A recoiling Al atom in aluminum nitride AlN (P6_3mc, no. 186) (wurtzite phase, PKA bonded to 4 N, 192 atoms, T = 0 K, launched ~3° off [0001] and 3° off the vector to a bonded neighbor, aimed to miss the N atom 1.9 Å ahead by 0.1 Å) was studied in r2SCAN molecular dynamics (remark: not checked against measurements; from the kinematics of one head-on collision with a free atom), where its lowest H ion impact energy that can deliver the threshold recoil for any residual damage equals 735 eV, its lowest He ion impact energy that can deliver the threshold recoil for any residual damage equals 227 eV, its lowest B ion impact energy that can deliver the threshold recoil for any residual damage equals 125 eV, its lowest F ion impact energy that can deliver the threshold recoil for any residual damage equals 105 eV, its lowest Ar ion impact energy that can deliver the threshold recoil for any residual damage equals 106 eV and its lowest As ion impact energy that can deliver the threshold recoil for any residual damage equals 131 eV.

A recoiling N atom in Si3N4 (β-Si3N4 structure, on a threefold axis, bonded to 3 Si, 182-atom cell at 0 K, kicked along [-0.96 1 -0.04 0.97], 15° from pointing at a bonded neighbour, on a line that passes 0.5 Å from the Si atom 1.7 Å ahead) was studied in r2SCAN molecular dynamics (remark: not checked against measurements; from the kinematics of one head-on collision with a free atom), where its lowest H ion impact energy that can deliver the threshold recoil for any residual damage equals 164 eV, its lowest He ion impact energy that can deliver the threshold recoil for any residual damage equals 59.3 eV, its lowest B ion impact energy that can deliver the threshold recoil for any residual damage equals 41.7 eV, its lowest F ion impact energy that can deliver the threshold recoil for any residual damage equals 42.0 eV, its lowest Ar ion impact energy that can deliver the threshold recoil for any residual damage equals 53.3 eV and its lowest As ion impact energy that can deliver the threshold recoil for any residual damage equals 77.2 eV.